With r²SCAN with spin–orbit coupling, we obtain for electron transport in Bi6 O12 W1 [R-3] a thermopower S with 1e+18 carriers/cm³ at 600 K of -611 μV K⁻¹, a thermopower S with 1e+19 carriers/cm³ at 600 K of -414 μV K⁻¹, a thermopower S with 1e+20 carriers/cm³ at 600 K of -233 μV K⁻¹ and a thermopower S with 1e+21 carriers/cm³ at 600 K of -108 μV K⁻¹.
Calculations on electrons in AgScSe2 [P-3m1] with HSE06 with spin–orbit coupling yield a thermopower S with 1e+18 carriers/cm³ at 600 K of -658 μV K⁻¹, a thermopower S with 1e+19 carriers/cm³ at 600 K of -460 μV K⁻¹, a thermopower S with 1e+20 carriers/cm³ at 600 K of -268 μV K⁻¹ and a thermopower S with 1e+21 carriers/cm³ at 600 K of -111 μV K⁻¹.
Calculations on hole transport in monoclinic strontium carbide with r²SCAN with spin–orbit coupling yield a thermopower S with 1e+18 carriers/cm³ at 600 K of 838 μV K⁻¹, a thermopower S with 1e+19 carriers/cm³ at 600 K of 640 μV K⁻¹, a thermopower S with 1e+20 carriers/cm³ at 600 K of 442 μV K⁻¹ and a thermopower S with 1e+21 carriers/cm³ at 600 K of 248 μV K⁻¹.
With r²SCAN with spin–orbit coupling, we obtain for hole transport in Ga3 N3 O1 Zn1 [P1] a thermopower S with 1e+18 carriers/cm³ at 600 K of 723 μV K⁻¹, a thermopower S with 1e+19 carriers/cm³ at 600 K of 525 μV K⁻¹, a thermopower S with 1e+20 carriers/cm³ at 600 K of 331 μV K⁻¹ and a thermopower S with 1e+21 carriers/cm³ at 600 K of 158 μV K⁻¹.